r2SCAN predicts that Y3CuAu2 in P-3m1 has a plasma frequency of 4.30 eV, a rms Fermi velocity of 5.53 ×10⁵ m/s, a resistivity times mean free path of 15.3 ×10⁻¹⁶ Ω m², a lowest plasma frequency of 4.12 eV, a highest plasma frequency of 4.39 eV and a resistivity times mean free path along best axis of 14.8 ×10⁻¹⁶ Ω m².

r2SCAN predicts that ScInSn in #63 has a quadrupole coupling size (In) of 43.5 MHz, a highest NQR line (In) of 7.16 MHz, a field gradient Vzz (Sn) of 19.0 ×10²¹ V/m² and a field gradient's asymmetry (Sn) of 0.62.